Simulation summary

Na3AuO (space group Pm-3m) by HSE06 -> total magnetic moment per atom 0.00 μB/atom
hexagonal indium molybdenum selenide InMo3Se3 (space group P63/m, hexagonal) by r²SCAN+rVV10 -> mass per unit volume 6.92 g/cm^3, atomization energy per atom 4.61 eV per atom